DFT results

Ca_Rb in CoH6KRb2 (Fm-3m) (substitution level 1/8) was studied in DFT-PBEsol, where its ΔE_sub equals 0.22 eV.

Within WC, Ag2PtY (I4/mmm) is found to have an average DOS within approximately ±0.2 eV of the Fermi level of 0.314 states/eV per atom and a mean Fermi speed of 6.222 10⁵ m/s.

In2Ir3V (P4/mmm) was studied in PET-MAD-S 1.6 (machine-learned potential), where its V/N equals 15.9 Å³/atom.

Within DFT (r2SCAN), a neutral H interstitial in BaPt2Zn2 (I4/mmm) (25-atom cell) is found to have a largest host-atom relaxation distance of 0.414 Å.

F7InSc2 (Cmmm) was studied in SCAN, where its calculated bandgap energy equals 3.99 eV.

Within DFT-PBEsol, Cd2Hg8S3SeTe6 (Pm) is found to have a V/N of 31.1 Å³/atom.

Cu2Se3Si (Cmc2_1) was studied in hybrid DFT (HSE06), where its V/N equals 21.0 Å³/atom.

Within DFT-PBEsol, the Po2Rb3Se2Ta (110) surface (Fmm2) (12.7 Å thick layer) is found to have a valence band maximum below the vacuum level of 4.83 eV.

Within DFT-PBEsol, the uranyl oxide (100) surface (P2_12_12_1) (5.2 Å thick layer) is found to have a surface energy σ of 0.46 J m-2.

Within hybrid DFT (HSE06), P substituting for Te (site 1 of 3) in Mg2CdTe3 (Cc) (1 in 18) (remark: doubtful: it includes the strain energy of another functional's geometry) is found to have a ΔE_sub of 2.53 eV.

Within DFT (r2SCAN), OZr3 (P6_322) is found to have a formation energy per atom of -1.55 eV per atom.

ordered LaAs0.5Sb0.5 (P6_3/mmc) was studied in DFT-PBEsol, where its average DOS within approximately ±0.4 eV of the Fermi level equals 0.323 states/eV per atom.

V_Mo⁰ (site 1 of 2) in ordered TaW0.25Mo0.75 (Pmmm) (32-atom simulation cell, with respect to the elemental phases) was studied in DFT-PBEsol, where its formation enthalpy equals 3.57 eV.

Within hybrid DFT (HSE06), a (110) thin film of AgMgY2 (~10 Å thick, outermost Ag replaced by Au) is found to have a WF of 3.68 eV.

V_Mg⁰ (site 1 of 3) in Cd2Mg3O8Zn3 (Cm) (periodic cell with 32 atoms) was studied in RS-DDH, where its calculated width of the largest electronic gap close to EF equals 1.140 eV, its calculated E_gap (HOMO-LUMO) equals 0.626 eV, its net magnetic moment of the simulation cell (spin only) equals 2 μ_B and its largest single-site spin moment (m_max) equals 0.486 μ_B.

the ordered Mg0.5Zn0.5O (100) surface (Pmma) (6.4 Å thick layer) was studied in hybrid DFT (HSE06), where its surface energy σ equals 0.83 J m-2.

Within DFT-PBEsol, the GaInO6W (100) surface (P-42_1m) (7.0 Å thick layer) is found to have a surface energy σ of 0.93 J m-2.

Ba_Sr in AsBiSr (C2/c) (substitution level 1/10) was studied in DFT (r2SCAN) (remark: doubtful: the cells may differ in a second way, such as a distortion that only some of them made, so their differences needn't come from the stated change), where its average DOS within approximately ±0.4 eV of the Fermi level equals 0.321 states/eV per atom.

O_i⁰ in ordered Cd0.125Zn0.875O (P3m1) (periodic cell with 48 atoms) was studied in EV93, where its calculated width of the largest electronic gap close to EF equals 0.748 eV and its calculated E_gap (HOMO-LUMO) equals 0.748 eV.

The (101) surface of Ta4W5 (I4/mmm) (6.1 Å film) was studied in hybrid DFT (HSE06), where its average DOS within approximately ±0.2 eV of the Fermi level equals 0.567 states/eV per atom.

Within hybrid DFT (HSE06), the Cd5SSe3Te (11-20) surface (R3m) (6.5 Å thick layer) is found to have a valence band maximum below the vacuum level of 6.08 eV.

Au substituting for Cu (site 1 of 2) in La3Cu2BiO8 (P4mm) (1 in 4) was studied in DFT-PBEsol, where its average DOS within approximately ±0.4 eV of the Fermi level equals 0.133 states/eV per atom, its net magnetic moment of the simulation cell (spin only) equals 0.000 μ_B and its largest single-site spin moment (m_max) equals 0.000 μ_B.

Within DFT (r2SCAN), Ru_In in indium(III) arsenide (substitution level 1/16) is found to have a ΔE_sub of 2.23 eV.

Within DFT-PBEsol, V_Sn⁰ in O6PbSn2Sr (Imm2) (30-atom simulation cell, with respect to the elemental phases) is found to have a formation enthalpy of 6.47 eV.

Al5Ti (C2/m) was studied in DFT (r2SCAN), where its average DOS within approximately ±0.4 eV of the Fermi level equals 0.582 states/eV per atom.

A neutral Zn vacancy in MgSc2Zn (P4mm) (32-atom cell) was studied in DFT (r2SCAN), where its avg. 1NN radial relaxation around the defect (+ outward, − inward) equals -0.004 Å and its largest host-atom relaxation distance equals 0.073 Å.

Cl_Se (site 3 of 3) in ordered CdSe0.75Te0.25 (Pm) (substitution level 1/12) was studied in MACE-MPA-0 (machine-learned potential), where its ΔE_sub equals -0.10 eV.

A (10-10) thin film of GaSc3 (~11 Å thick, outermost Sc replaced by Mg) was studied in HSE12s, where its WF equals 3.42 eV.

the Cd3Mg2S4Te (11-20) surface (R3m) (4.2 Å thick layer) was studied in DFT (r2SCAN), where its surface energy σ equals 0.37 J m-2.

Within AM05, Sn substituting for Al (site 2 of 5) in RuPt2Ni2Al5 (P4mm) (10% Sn) is found to have an average DOS within approximately ±0.4 eV of the Fermi level of 0.396 states/eV per atom.

Within N12, the HfN5Ti2Zr2 (110) surface (I4mm) (4.4 Å thick layer) (remark: doubtful: it includes the strain energy of another functional's geometry) is found to have a surface energy σ of 1.47 J m-2.

Within DFT (r2SCAN), Ge4Lu3Sc (Cm) is found to have a formation energy per atom of -0.89 eV per atom.